First-principles data

formula; space group; method; result
monoclinic potassium sodium barium oxide KNa5Ba3O6; P21/m; HSE06; calculated band gap 4.1 eV
rhombohedral Sc2SeS; R-3m; LDA; formation energy -1.9 eV/atom
CuZn4S4Cl; P213; HSE06; calculated least direct gap 2.98 eV
orthorhombic cadmium iron oxide Cd5Fe6O14; Cmc21; r2SCAN; "shear modulus 24 GPa; Young's modulus 67 GPa"